In2AlPSb2 in Cm was studied in HSE06, where its calculated min. direct gap equals 0.938 eV.
Within HSE06, orthorhombic CdZnBr₄ in P222₁ is found to have a calculated min. direct gap of 4.162 eV.